Computed values

When HgGaCl3 (P21) is calculated with r²SCAN+rVV10, the elastic stiffness C11 is 55.2 GPa, the elastic stiffness C12 is 10.3 GPa, the elastic stiffness C13 is 12.5 GPa, the elastic stiffness C22 is 20.9 GPa, the elastic stiffness C23 is 5.0 GPa and the elastic stiffness C33 is 27.8 GPa.